[r²SCAN] Be1 Ca1 O2 in I4̄2d, #122: bulk modulus = 137 GPa
[r²SCAN] B4 K1 N1 O2 Sc4 in P3̄m1, #164: bulk modulus = 158 GPa
[r²SCAN] Pb2 Pd3 S2 in Pmmn, #59: bulk modulus = 66 GPa
[r²SCAN] CaZnGaSi5As2 in P-3m1: bulk modulus = 78 GPa
[r²SCAN] Hf1 Na2 O3 in C2/m, #12: bulk modulus = 95 GPa
[r²SCAN] half-Heusler TiNiSi: bulk modulus = 171 GPa
[r²SCAN+rVV10] B1 S4 Tb5 in I4/m, #87: bulk modulus = 98 GPa
[r²SCAN] Sc1 Se2 Tb1 in P3̄m1, #164: bulk modulus = 85 GPa
[r²SCAN+rVV10] As3 Ga1 Mg1 Si1 in P222₁, #17: bulk modulus = 69 GPa
[r²SCAN+rVV10] Be7 Mg1 Te8 in C2, #5: bulk modulus = 57 GPa
[GGA-PBEsol] B4 Nb1 Ti1 in P6/mmm, #191: bulk modulus = 285 GPa
[r²SCAN+rVV10] Mg3 Si2 Te6 in R3̄, #148: bulk modulus = 35 GPa